Simulation summary

DFT (r2SCAN) gives the 197Au Mössbauer spectrum of Mg5Au2In2 [Cmce] a quadrupole splitting (QS) at the Au site of -1.66 mm/s, a zz component of the Au electric-field-gradient tensor in its principal axis system of -15.5 ×10²¹ V/m² and a gold electric field gradient (EFG) asymmetry parameter of 0.22. hybrid DFT (HSE06) predicts that a-Ge₁₂Sb₁₁Se₅₁.₆S₂₅.₄ (remark: a learned potential made the glass) has a calculated gap without tail states of 2.446 eV. DFT (r2SCAN) predicts that C₃CoN₃Sr₃ [#176] (at a temperature of 300 K) has a median group velocity v_g of the heat carriers in the direction of maximum thermal conductivity of 1.9 km/s and a median lifetime of the phonons responsible for heat conduction along the easiest heat-flow direction of 6.9 ps. DFT (r2SCAN) gives CsF₁₂Hg₄Na₃ [#204] a mercury electric field gradient (EFG) asymmetry parameter of 0.00, a magnitude of C_Q(Hg) of 47.5 MHz and a max. NQR freq. (Hg) of 23.7 MHz. DFT (r2SCAN) gives B₄Ir₄RhY₂ [#69] a zz component of the Rh electric-field-gradient tensor in its principal axis system of -4.75 ×10²¹ V/m². DFT (r2SCAN) gives AuBNi₃Y [#191] a magnitude of C_Q(Au) of 277 MHz, a max. NQR freq. (Au) of 138 MHz, a zz component of the B electric-field-gradient tensor in its principal axis system of -0.39 ×10²¹ V/m² and a magnitude of C_Q(B) of 0.380 MHz. r2SCAN + spin-orbit coupling gives Ag4CdGe2S7 [Cc] (remark: The undoped crystal's own electrons and holes change the coefficient by 10 μV/K or more up to 10¹⁸ per cm³ at 900 K, and the second set's often at heavier doping and lower temperature too. Those values hang on the gap, and on giving electrons and holes the same relaxation time. r2SCAN usually makes a gap too narrow. HSE06 gives these bands a gap of 1.85 eV) an intrinsic Seebeck coefficient along the direction of highest electrical conductivity at 600 K of -881 μV K⁻¹, a 600 K undoped thermopower along the axis of second-highest σ of -832 μV K⁻¹ and an undoped Seebeck coefficient along the third-best conducting direction at 600 K of -784 μV K⁻¹. hybrid DFT (HSE06) gives a defect pair of Ca on the La site and Ca on the La site in rhombohedral AlLaO₃ [#167] a metastable (-1/-2) CTL above the VBM of 0.49 eV and a metastable (-1/-2) CTL below the CBM of 4.97 eV. DFT (r2SCAN) predicts that Sc5Nb2C5 [C2/m] has a distance between the nearest niobium and carbon atoms of 2.14 angstrom and a distance between the nearest scandium and carbon atoms of 2.25 angstrom. DFT (r2SCAN) gives the 193Ir Mössbauer spectrum of BiIrTi₆ [#200] a quadrupole splitting (QS) at the Ir site of -0.10 mm/s, a zz component of the Ir electric-field-gradient tensor in its principal axis system of -0.58 ×10²¹ V/m² and an iridium electric field gradient (EFG) asymmetry parameter of 0.82. DFT (r2SCAN) gives AmF₁₀K₄ [#12] a magnetic moment per atom of 0.00 μB/atom. DFT (r2SCAN) gives the 197Au Mössbauer spectrum of AuBa₂Sn₃ [#69] a quadrupole splitting (QS) at the Au site of 2.66 mm/s, a zz component of the Au electric-field-gradient tensor in its principal axis system of 25.0 ×10²¹ V/m² and a gold electric field gradient (EFG) asymmetry parameter of 0.02. r2SCAN+rVV10 predicts that Au₂Cs₃P₂Rb [#6] has a magnitude of C_Q(Au) of 801 MHz and a max. NQR freq. (Au) of 400 MHz. r2SCAN with HSE06 band edges gives S on N's site in La3ONS2 [C2/m] (in the growth that favours it most) (remark: further charges may be stable) a formation energy in the +1 charge state with the Fermi level at the valence band maximum of -1.30 eV and a formation energy in the 0 charge state with the Fermi level at the valence band maximum of 1.58 eV. DFT (r2SCAN) gives ZrPd6Au [P4/mmm] a magnitude of C_Q(Au) of 21.5 MHz and a max. NQR freq. (Au) of 10.7 MHz. DFT (r2SCAN) predicts that Ga₇PtSr₂ [#115] has a zz component of the Pt electric-field-gradient tensor in its principal axis system of -8.37 ×10²¹ V/m² and a platinum electric field gradient (EFG) asymmetry parameter of 0.00.